Simulation summary

According to DD-PBE0 on HSE06 geometries, La on Hf's site next to Zr on Hf's site in HfO2 (Pca21) (charge 0, spin 1/2, about C1 symmetry, nucleus: Hf with 7 O at 2.03 to 2.26 Å, 4.01 Å from the atom with the most spin) (remark: a lower, rearranged state exists; the electron may be partly the host's own; the isotropic part lacks core polarization) has a Hf-177 isotropic HFCC of 13.1 MHz and a ¹⁷⁷Hf anisotropic hyperfine parameter b (A∥ = a + 2b) of 5.09 MHz.